{"formula": "atomic F adsorbed on Ir(100)", "xc": "optB88-vdW//rev-vdW-DF2", "remark": "the same calculation in rev-vdW-DF2 missed its lab check", "adsorption energy, with more negative values meaning stronger binding [eV]": -3.87, "E_form using HF gas and H₂ gas as references [eV]": -0.07}
{"formula": "RuO4 adsorbed on Ru/Si-terminated CsCl-type RuSi(110) precovered with 4.1 N(CH3)2 per nm²", "case": "slab cell with a surface area of 0.97 nm²", "xc": "optB88-vdW//rev-vdW-DF2", "remark": "the same calculation in rev-vdW-DF2 missed its lab check on clean surfaces; the surface itself rearranges; the layer rearranges into a higher form than its reference, and a lower one may exist; an adsorbed state may be short-lived", "adsorption energy, with more negative values meaning stronger binding [eV]": -4.84, "coverage-induced change in adsorption energy from the clean surface (positive if weaker) [eV]": 0.41}
{"formula": "N₂ adsorbed on Ru(0001) with a precoverage of 2.9 CH₂CHCH₂ nm⁻²", "case": "slab cell with a surface area of 1.02 nm²", "xc": "r2SCAN+rVV10//rev-vdW-DF2", "remark": "the same calculation in rev-vdW-DF2 missed its lab check on clean surfaces", "adsorption energy, with more negative values meaning stronger binding [eV]": -0.88, "coverage-induced change in adsorption energy from the clean surface (positive if weaker) [eV]": -0.04}
{"formula": "Al(iPr-amd)(CH3)2 adsorbed on Al/Cu-terminated η2-CuAl(001) (axes b < c < a)", "case": "iPr-amd: N,N'-diisopropylacetamidinate", "xc": "RPBE//rev-vdW-DF2", "remark": "the same calculation in rev-vdW-DF2 missed its lab check", "adsorption energy, with more negative values meaning stronger binding [eV]": 1.12, "formation energy w.r.t. Al(s) + CH₄(g) + NH₃(g) + H₂(g) [eV]": 9.73}
{"formula": "TaCl₅ on clean β-Si₃N₄(0001)", "case": "non-dissociative adsorption, θ = 0.67 nm⁻²", "xc": "RPBE-D3//r2SCAN+rVV10", "remark": "not checked against measurements; partly dissociated, with a bond stretched by over 18%; the surface is metastable, as it has a lower form", "E_ad (negative values indicate attraction to the surface) [eV]": -3.94}
{"formula": "SiMe4 adsorbed on α-cristobalite SiO2(101) with 4.9 F per nm²", "case": "non-dissociative adsorption, θ = 0.61 nm⁻²", "xc": "rev-vdW-DF2//r2SCAN+rVV10", "remark": "not checked against measurements", "E_ad (negative values indicate attraction to the surface) [eV]": -0.30}
{"formula": "Co(iPr-amd)2 adsorbed on Si-terminated CoSi2(111) precovered with 4.0 CH3 per nm²", "case": "1.49 nm² cell, iPr-amd: N,N'-diisopropylacetamidinate", "xc": "optB88-vdW//rev-vdW-DF2", "remark": "the same calculation in rev-vdW-DF2 missed its lab check on clean surfaces", "adsorption energy, with more negative values meaning stronger binding [eV]": -1.71}
{"formula": "iPr-dad adsorbed on Al-terminated NiAl(100)", "case": "iPr-dad: 1,4-diisopropyl-1,4-diazabutadiene", "xc": "r2SCAN+rVV10//rev-vdW-DF2", "remark": "the same calculation in rev-vdW-DF2 missed its lab check", "adsorption energy, with more negative values meaning stronger binding [eV]": -4.47, "E_form (ref. CH₄(g), NH₃(g), H₂(g)) [eV]": 4.93}